Calculated properties

HSE06+D3(BJ) run on VPt3Se4Te4 (space group P3m1), spins alternating (10-10) planes finished: net magnetic moment μ = 0.00 Bohr magnetons per atom